crystal; system; theory; remark; result
H at the coincidence interface of Cu(111) with cubic (3C) SiC(111) terminated by Si; one solute atom per 0.72 nm², matched at 13:9 surface cells, rotated by 13.9°, SiC strained by -1.4% and -1.4%; GGA-PBEsol; "not checked against measurements; an idealized interface, with no sites tried inside the SiC"; segregation energy at the most stable site, relative to an interstitial site in bulk Cu (negative = favorable segregation) -0.13 eV
O at the fcc Cu Σ17(410)[001] symmetric tilt grain boundary; substituting on the most compressed Cu site, one solute atom per 0.79 nm²; r²SCAN; this method missed its lab check; E_seg relative to an interstitial site in bulk Cu (negative if bound) -0.74 eV
B at the coincidence-site-lattice interface Cu(111)/bcc Ta(110); one solute atom per 0.78 nm², matched at 14:10 surface cells, rotated by 10.2°, Ta strained by 3.1% and -2.7%; r²SCAN; "not checked against measurements; an idealized interface, with no sites tried inside the Ta"; segregation energy at the most stable site, relative to an interstitial site in bulk Cu (negative = favorable segregation) -1.88 eV
H at the coincidence-site-lattice (CSL) interface of Cu(111) and trigonal Ta2N(0001) with Ta termination; one solute atom per 0.72 nm², matched at 13:9 surface cells, rotated by 13.9°, Ta2N strained by -1.2% and -1.2%; GGA-PBEsol; "not checked against measurements; an idealized interface, with no sites tried inside the Ta2N"; segregation energy at the most stable site, relative to an interstitial site in bulk Cu (negative = favorable segregation) -0.44 eV
O at the coincidence interface of Cu(111) with Ta-terminated WC-type TaN(0001); one solute atom per 0.66 nm², matched at 4:3 surface cells, rotated by 30°, TaN strained by -0.6% and -0.6%; RPBE; "not checked against measurements; an idealized interface, with no sites tried inside the TaN"; segregation energy at the most stable site, relative to an interstitial site in bulk Cu (negative = favorable segregation) -2.71 eV
N at the Cu(111)/TiN(111) coincidence interface with Ti-terminated TiN; most stable interstitial site, one solute atom per 0.66 nm², matched at 4:3 surface cells, rotated by 30°, TiN strained by -2.4% and -2.4%; r²SCAN; "not checked against measurements; an idealized interface, with no sites tried inside the TiN"; E_seg relative to an interstitial site in bulk Cu (negative if bound) -3.12 eV
N at the coherent Cu(111)–2 ML h-BN interface; one solute atom per 0.66 nm², matched at 1:1 surface cells, rotated by 0°, BN strained by 0.7% and 0.7%; r²SCAN+rVV10; "not checked against measurements; an idealized interface, with no sites tried inside the BN"; segregation energy at the most stable site, relative to an interstitial site in bulk Cu (negative = favorable segregation) -0.81 eV